Compound, Symmetry, Case, Method, Remark, Result
Mo1 Te4 W1, -, "2D sheet, +2.4% biaxial strain in its plane", PBE, -, strain energy 12.05 meV per atom; avg. in-plane σ_2D (tension > 0) 2.249 N/m
Be2 N4 Si1 Sn1, #40, -, AM05, -, electron effective mass m* 0.36 m0
Na4Mn4PAs3, P4mm, -0.8% biaxial strain in the (100) plane, PBEsol, -, maximum local spin moment 3.260 μ_B; strain energy 0.874 meV per atom; mean in-plane stress (negative in compression) -0.814 GPa
Ba2 O6 Sn1 Ti1, #123, -, r2SCAN, -, V/N 13 A^3/atom
S1 Se3 Sn1 Zr1, #156, -, r²SCAN+rVV10, -, electron effective mass m* 0.43 m0
Al3 As1 Sb2, #156, -1.5% biaxial strain in the (11-20) plane, LDA, without LO-TO splitting, highest Γ-point phonon frequency 372 cm-1
defect chalcopyrite HgGa2S4, -, "+1.5% biaxial strain in the (001) plane, other dimensions held", MACE-MPA-0 (machine-learned potential), -, strain energy 2.632 meV per atom; mean in-plane stress (negative in compression) 1.129 GPa
HgZn3S2Se2, Cm, -, LDA, doubtful: it includes the strain energy of another functional's geometry, formation enthalpy -0.6 eV/atom